DFT results

1. TlSiS3 [P-31m, no. 162], (0001)-plane biaxial strain: +1%: rVV10 strain-induced change in total energy 1.480 meV atom⁻¹, mean biaxial stress (tension positive) 0.996 GPa